Calculations on Pb₃SSe₂ (Immm) with DFT (PBEsol) yield a lattice constant a of 4.262 Å, a lattice constant b of 6.039 Å, a lattice constant c of 12.80 Å, a density of 8.186 g/cm³, a mean distance to the nearest neighbour of 2.989 Å and a shortest distance between two atoms of 2.957 Å.
With PBE+D3(BJ), we obtain for the (10-11) surface of rhombohedral Sb (R-3m) (7.2 Å film) (remark: doubtful) a work function of 4.49 eV. As measured, Sb (R-3m) has a work function of 4.7 eV.
Calculations on HfTiGe₂Si₂ (100) (C2) (4.4 Å film) with RPBE yield a work function of 4.00 eV.
Calculations on NiSi2 (Fm-3m) with RPBE yield a density of states within about 0.2 eV of the Fermi level of 0.288 states/eV per atom and a mean Fermi velocity of 6.750 10⁵ m/s.
With PBE+D3(BJ), we obtain for BiSbS₃ (C2/m) a mean spacing of the layers of 8.786 Å.
Calculations on Be₂Pb₂AsP₃ (R3m) with r2SCAN meta-GGA yield a density of states within about 0.4 eV of the Fermi level of 0.079 states/eV per atom.
With DFT-LDA, we obtain for the (001) surface of Ta2VC3 (Immm) (18.3 Å film) a mean distance to the nearest neighbour of 2.120 Å, a distance between the film's outermost nuclei of 16.73 Å and a shortest distance between two atoms of 2.047 Å.
With DFT (PBE), we obtain for Hg₂Zn₂S₃Se (P3m1) an elastic constant C33 of 105.3 GPa, an elastic constant C44 of 18.10 GPa, a Poisson's ratio (Hill average) of 0.337, a longitudinal speed of sound in a polycrystal of 3.708 km/s, a transverse speed of sound in a polycrystal of 1.839 km/s and an elastic Debye temperature of 212.2 K.
Calculations on a neutral rhodium-on-molybdenum antisite (RhMo) in MoRh (R3̄m) (under -1% of biaxial strain in the (0001) plane ({111} on the underlying cubic axes), 32-atom cell) with DFT (PBEsol) yield a density of states within about 0.4 eV of the Fermi level of 0.970 states/eV per atom.
Calculations on MoSeTe (P-3m1) with rev-vdW-DF2 yield a volume of 22.9 Å³ per atom.
With GFN1-xTB (tight binding), we obtain for zinc blende Si₀.₅Ge₀.₅ (F4̄3m) a bulk modulus of 76 GPa.
Calculations on a substitutional oxygen impurity at the sulfur site (OS) in sulphotsumoite (Bi₃Te₂S) (1 in 6) with PBE+D3(BJ) yield a substitution energy of -0.51 eV.
With DFT-LDA, we obtain for a substitutional vanadium impurity at the molybdenum site in a sheet of MoSe₂ (25% V) (remark: doubtful: the moment doesn't fit the electron count, so bands are partly filled on this k-mesh) a net spin moment of the cell of 0.516 μB and a largest spin moment on one atom of 0.311 μB.
With DFT (PBEsol), we obtain for Ga₄PAs₂Sb (Pm) a lattice constant a of 7.009 Å, a lattice constant b of 4.043 Å, a lattice constant c of 7.016 Å, a density of 5.151 g/cm³, a mean distance to the nearest neighbour of 2.434 Å and a β of the conventional cell of 109.5 °.
Calculations on NaLiPtH₄ (I4̄m2) with SevenNet-0 (machine-learned potential) (remark: doubtful: it relaxed to a cell whose proportions differ from the given one's by over 8%) yield a highest zone-centre vibration of the computed cell of 2265 cm⁻¹ and an energy of mixing from Na2PtH4 and Li2PtH4 in the I4/mmm structure of 7.517 meV/atom.
With MACE-MPA-0 (machine-learned potential), we obtain for YTiGe (100) (P4/nmm) (10.0 Å film) a surface energy of 1.46 J/m².